ordered Sn0.5Ge0.5O2, freestanding sheet, -1.6% uniaxial strain along a shortest lattice vector by GGA-PBE → calculated band gap 2.82 eV
Sr2WMoO6 [Fm-3m] by HSE → calculated band gap 0.00 eV